Calculated properties

r2SCAN+rVV10 gives trigonal Rb$_2$K$_2$Nb$_2$O$_7$ (P$\bar{3}$m1, no. 164) a calculated density of 3.33 g/cm3, an E$_{hull}$ (compound itself excluded from the hull) of 154 meV/atom and a cohesive energy of the solid of 5.26 eV atom⁻¹.